First-principles data

When the (110) surface plane of monoclinic LuTaO4 [C2/m, No. 12] (film thickness 11.3 Å) is calculated with r2SCAN+rVV10, the electron affinity is 2.31 eV. We ran HSE06+D3(BJ) on a sheet of triclinic AgSeO3 [P-1, No. 2] (thickness 1 layer) (remark: doubtful: this k-mesh is coarse for a metal) and found that its electron affinity is 6.15 eV.